Calculated properties

InP, S replacing P, 1×10²⁰ cm⁻³ of defects in the +1 charge state, neglecting phonon-carrier scattering
functional: HSE06 (partly with r2SCAN force constants) + T-matrix and Boltzmann transport
remark: the same calculation in r2SCAN missed its lab check on dopants that give free carriers; the defect's scattering is probably a little low
lattice thermal conductivity at 300 K (with only the defect's force-constant change): 50.4 W/(m K)

α-Al₂O₃ (R-3c), P replacing Al, defect charge -2, P in a relaxed off-site position, scattering by free carriers excluded, 1e20 defects per cm³, mean over crystal directions
functional: r2SCAN + T-matrix and Boltzmann transport
remark: this method missed its lab check on dopants that give free carriers
lattice thermal conductivity at 300 K (with only the defect's mass change): 39.4 W/(m K)

alpha-Ga2O3 (R-3c), Mg on Ga's site, charge -1, no free-carrier scattering, 1e20 defects/cm³, averaged over directions
functional: r2SCAN + T-matrix and Boltzmann transport
remark: this method missed its lab check on dopants that give free carriers; the defect's scattering is probably a little low
lattice thermal conductivity at 300 K (with only the defect's force-constant change): 16.1 W/(m K)

zinc-blende BP (F-43m), vacancy on B's site, charge -3, no free-carrier scattering, 1e20 defects/cm³
functional: HSE06 (partly with r2SCAN force constants) + T-matrix and Boltzmann transport
remark: the same calculation in r2SCAN missed its lab check on dopants that give free carriers; from a small supercell, whose images affect the defect strongly; a lower structure may have been missed; this charge state may not be the stable one
lattice thermal conductivity at 300 K (free paths limited by boundaries to 20 nm): 25.1 W/(m K)
lattice thermal conductivity at 300 K (free paths limited by boundaries to 100 nm): 52.1 W/(m K)
lattice thermal conductivity at 300 K (free paths limited by boundaries to 1000 nm): 94.8 W/(m K)

C (Fd-3m), Pt on C's site, charge -1, 3 unpaired electrons, no free-carrier scattering, 1e20 defects/cm³
functional: PBEsol (partly with r2SCAN force constants) + T-matrix and Boltzmann transport
remark: the same calculation in r2SCAN missed its lab check on dopants that give free carriers; leaves out scattering by the defect's spin or reorientation; from a small supercell, whose images affect the defect strongly
lattice thermal conductivity at 300 K (free paths limited by boundaries to 20 nm): 63.4 W/(m K)
lattice thermal conductivity at 300 K (free paths limited by boundaries to 100 nm): 171 W/(m K)
lattice thermal conductivity at 300 K (free paths limited by boundaries to 1000 nm): 317 W/(m K)

wurtzite AlN (P63mc), W on Al's site, charge +1, 2 unpaired electrons, no free-carrier scattering, 1e20 defects/cm³
functional: r2SCAN + T-matrix and Boltzmann transport
remark: this method missed its lab check on dopants that give free carriers; the defect's scattering is probably a little low; leaves out scattering by the defect's spin or reorientation
lattice thermal conductivity at 300 K (perpendicular to c): 106 W/(m K)
lattice thermal conductivity at 300 K (along c): 111 W/(m K)

beta-Si₃N₄, Ca replacing Si, charge state -2, free-carrier scattering neglected, directionally averaged
functional: r2SCAN + T-matrix and Boltzmann transport
remark: this method missed its lab check on dopants that give free carriers; the defect's scattering is probably a little low; rough, as it's largely extrapolated to long waves; this method makes the pure crystal's conductivity far too high
lattice thermal conductivity at 300 K (1e21 defects/cm³): 17.8 W/(m K)

4H-SiC (P63mc), Zn on C's site, 4H polytype, hexagonal (h) C site, neutral, 2 unpaired electrons, 1e20 defects/cm³, averaged over directions
functional: HSE06 (partly with r2SCAN force constants) + T-matrix and Boltzmann transport
remark: the same calculation in r2SCAN missed its lab check; leaves out scattering by the defect's spin or reorientation; may not be converged in the phonon mesh; from a small supercell, whose images affect the defect strongly
lattice thermal conductivity at 300 K (with only the defect's mass change): 227 W/(m K)
lattice thermal conductivity at 300 K (with only the defect's force-constant change): 170 W/(m K)

diamond cubic Si (Fd-3m), Ge on Si's site, neutral, 1e20 defects/cm³
functional: PBEsol (partly with r2SCAN force constants) + T-matrix and Boltzmann transport
remark: the same calculation in r2SCAN missed its lab check
lattice thermal conductivity at 300 K (free paths limited by boundaries to 20 nm): 12.7 W/(m K)
lattice thermal conductivity at 300 K (free paths limited by boundaries to 100 nm): 25.3 W/(m K)
lattice thermal conductivity at 300 K (free paths limited by boundaries to 1000 nm): 43.2 W/(m K)

GaInZnO₄ (R3m), Ca replacing In, ordered cell, q = -1, no phonon-electron scattering, n_def = 1e20 cm⁻³, isotropic average
functional: PBEsol (partly with r2SCAN force constants) + T-matrix and Boltzmann transport
remark: the same calculation in r2SCAN missed its lab check on dopants that give free carriers; the real, disordered material conducts heat much less well
lattice thermal conductivity at 300 K (with only the defect's mass change): 21.9 W/(m K)

zinc blende GeSi, B replacing Ge, ordered host, defect in charge state -1, excluding free-carrier scattering
functional: HSE06 (partly with r2SCAN force constants) + T-matrix and Boltzmann transport
remark: the same calculation in r2SCAN missed its lab check on dopants that give free carriers; the real, disordered material conducts heat much less well
lattice thermal conductivity at 300 K (1e17 defects/cm³): 133 W/(m K)
lattice thermal conductivity at 300 K (1e18 defects/cm³): 131 W/(m K)
lattice thermal conductivity at 300 K (1e19 defects/cm³): 121 W/(m K)
lattice thermal conductivity at 300 K (1e20 defects/cm³): 79.0 W/(m K)
lattice thermal conductivity at 300 K (1e21 defects/cm³): 30.9 W/(m K)

BN (F-43m), interstitial C, net charge +1, 1 unpaired e⁻, 1E20 defects/cc, free-carrier scattering omitted
functional: r2SCAN + T-matrix and Boltzmann transport
remark: this method missed its lab check on dopants that give free carriers; the defect's scattering is probably a little low; leaves out scattering by the defect's spin or reorientation
lattice thermal conductivity at 300 K (with only the defect's force-constant change, as if it had no mass): 407 W/(m K)